Simulation summary

Formula  Symmetry  Case  Functional  Remark  sum of C atomic spin populations [electrons]  sum of F atomic spin populations [electrons]  sum of O atomic spin populations [electrons]  sum of Si atomic spin populations [electrons]
4H-SiC  P6$_{3}$mc, No. 186  F$_{\mathrm{i}}$–O$_{\mathrm{i}}$ complex, 4H structure, spin-1/2 center with net charge 0 and roughly Cs symmetry  r2SCAN on HSE06 geometries  this charge is never the stable one  0.81  0.04  0.06  0.09